## PdGaCl6 (#2)
DFT-r2SCAN results
electronic DOS in a window of about ±0.2 eV centered on the Fermi energy: 0.633 states/eV per atom

## CaMgCo2Si2 (#164), 6 GPa
DFT-PBEsol results
electronic DOS in a window of about ±0.2 eV centered on the Fermi energy: 0.662 states/eV per atom
degree of spin polarisation around EF: -4.22 %
maximum spin magnetic moment on a single atom: 0.153 Bohr magnetons

## SnV2S5Te (P3m1), on the lattice of SnMo2S5Te
rev-vdW-DF2 results
electronic DOS in a window of about ±0.2 eV centered on the Fermi energy: 0.450 states/eV per atom
degree of spin polarisation around EF: -58.34 %
maximum spin magnetic moment on a single atom: 0.718 Bohr magnetons

## PtTaF6 (#12), under biaxial strain of -3.6% in the (100) plane, other dimensions fixed
rev-vdW-DF2 results
electronic DOS in a window of about ±0.2 eV centered on the Fermi energy: 0.481 states/eV per atom
E_strained − E_unstrained: 15.54 meV per atom
mean in-plane normal stress in the tension-positive convention: -4.123 GPa

## V3SeS (Cmcm)
DFT-r2SCAN results
remark: doubtful
electronic DOS in a window of about ±0.2 eV centered on the Fermi energy: 0.634 states/eV per atom

## GeSi4C (#44)
rev-vdW-DF2 results
electronic DOS in a window of about ±0.2 eV centered on the Fermi energy: 0.028 states/eV per atom

## Mo3Se2S2 (#12)
DFT-r2SCAN results
electronic DOS in a window of about ±0.2 eV centered on the Fermi energy: 0.673 states/eV per atom

## NbTiSnS6 (#156)
rev-vdW-DF2 results
electronic DOS in a window of about ±0.2 eV centered on the Fermi energy: 0.331 states/eV per atom

## PbHg2Se2Te (P3m1)
SCAN+rVV10 results
electronic DOS in a window of about ±0.2 eV centered on the Fermi energy: 0.236 states/eV per atom

## ErZrCo2 (#225)
DFT-PBEsol results
remark: doubtful
electronic DOS in a window of about ±0.2 eV centered on the Fermi energy: 1.934 states/eV per atom
average vF: 1.338 10⁵ m/s
degree of spin polarisation around EF: -65.65 %

## SnTe2 (P63mc), +1.5% uniaxial strain along [0001]
DFT (LDA) results
electronic DOS in a window of about ±0.2 eV centered on the Fermi energy: 0.523 states/eV per atom

## Ta2Ti2Cu3 (P3m1)
DFT-HSE06 results
electronic DOS in a window of about ±0.2 eV centered on the Fermi energy: 0.810 states/eV per atom

## ScMnFe2C (P4/mmm)
DFT-r2SCAN results
electronic DOS in a window of about ±0.2 eV centered on the Fermi energy: 0.571 states/eV per atom
degree of spin polarisation around EF: -13.36 %
maximum spin magnetic moment on a single atom: 3.138 Bohr magnetons

## LaIrPdSb2 (#129), -4.5% [001] uniaxial strain
vdW-DF3-opt1 results
electronic DOS in a window of about ±0.2 eV centered on the Fermi energy: 0.443 states/eV per atom

## ZnAuSb (#186)
WC results
electronic DOS in a window of about ±0.2 eV centered on the Fermi energy: 0.383 states/eV per atom

## ZnIn8 (#139)
MS-B86bl results
remark: doubtful
electronic DOS in a window of about ±0.2 eV centered on the Fermi energy: 0.394 states/eV per atom

## CrVMoN3 (#156)
DFT-r2SCAN results
electronic DOS in a window of about ±0.2 eV centered on the Fermi energy: 0.724 states/eV per atom
degree of spin polarisation around EF: 28.57 %
maximum spin magnetic moment on a single atom: 2.228 Bohr magnetons

## Ca4Ni4Ga (C2/m)
r²SCAN+rVV10 results
electronic DOS in a window of about ±0.2 eV centered on the Fermi energy: 0.507 states/eV per atom

## HfTaV2C4 (#12)
DFT-r2SCAN results
remark: doubtful: the average over energy may be far from the value at the Fermi level itself, and can even change the other way
electronic DOS in a window of about ±0.2 eV centered on the Fermi energy: 0.429 states/eV per atom

## Pt2Al3 (P63/mmc), at 3 GPa
DFT-r2SCAN results
electronic DOS in a window of about ±0.2 eV centered on the Fermi energy: 0.384 states/eV per atom

## Hf2InGe (#123)
DFT-PBEsol results
electronic DOS in a window of about ±0.2 eV centered on the Fermi energy: 0.392 states/eV per atom
average vF: 5.590 10⁵ m/s

## InAl3P4 (I4/mmm)
WC results
electronic DOS in a window of about ±0.2 eV centered on the Fermi energy: 0.428 states/eV per atom

## TaVSi2As2 (#99), +1.2% biaxial strain parallel to (110)
r²SCAN+SOC results
electronic DOS in a window of about ±0.2 eV centered on the Fermi energy: 0.228 states/eV per atom

## Gd4BiSbC4 (#123)
DFT-HSE06 results
electronic DOS in a window of about ±0.2 eV centered on the Fermi energy: 0.256 states/eV per atom
degree of spin polarisation around EF: -2.30 %
maximum spin magnetic moment on a single atom: 6.972 Bohr magnetons

## Y3RuPb3Ge2 (#189)
DFT-r2SCAN results
electronic DOS in a window of about ±0.2 eV centered on the Fermi energy: 0.464 states/eV per atom

## Ag2BiGaSe4 (#12), fixed Ag2BiInSe4 cell
DFT-r2SCAN results
electronic DOS in a window of about ±0.2 eV centered on the Fermi energy: 0.140 states/eV per atom

## LaAgZn2 (#225)
WC results
electronic DOS in a window of about ±0.2 eV centered on the Fermi energy: 0.441 states/eV per atom
average vF: 4.681 10⁵ m/s

## VWB4 (Pmmm), +2% uniaxial strain along [100]
DFT-r2SCAN results
electronic DOS in a window of about ±0.2 eV centered on the Fermi energy: 0.414 states/eV per atom
E_strained − E_unstrained: 5.541 meV per atom
tension-positive uniaxial stress: 10.69 GPa

## WNi4 (I4/m), on the lattice of MnNi4
DFT-HSE06 results
electronic DOS in a window of about ±0.2 eV centered on the Fermi energy: 0.526 states/eV per atom

## SrPtNi4 (#187)
DFT-r2SCAN results
electronic DOS in a window of about ±0.2 eV centered on the Fermi energy: 0.856 states/eV per atom
degree of spin polarisation around EF: -68.53 %
maximum spin magnetic moment on a single atom: 0.724 Bohr magnetons

## NbCo3Al2 (P4/mmm)
r²SCAN-L results
electronic DOS in a window of about ±0.2 eV centered on the Fermi energy: 0.516 states/eV per atom

## Pd3InSn2 (#187)
DFT-PBEsol results
electronic DOS in a window of about ±0.2 eV centered on the Fermi energy: 0.487 states/eV per atom